When RbBr3 (rubidium tribromide) (space group R-3m) is calculated with r2SCAN+rVV10, the D_calc is 2.66 g/cm3, the energy relative to competing phases is 114 meV per atom and the cohesive energy is 2.27 eV/atom.
When B2GdOs3 (space group P6/mmm) is calculated with r2SCAN meta-GGA, the D_calc is 15.48 g/cm3, the energy relative to competing phases is 84 meV per atom, the cohesive energy is 7.14 eV/atom and the DOS at the Fermi level is 0.53 per eV per atom.
When As3Cu2LaNi3 (space group Cmcm) is calculated with r2SCAN meta-GGA, the formation energy per atom is -0.53 eV/atom.
We ran r2SCAN with independent particles and G0W0's gap, where absorption reaches 1 per μm on AlCs3O3 (space group P21/c) (gap: G0W0, wavelength: 589, thickness: 500) (remark: 0.51 eV above the gap) and found that its absorption onset (α = 1 μm⁻¹) is 5.40 eV.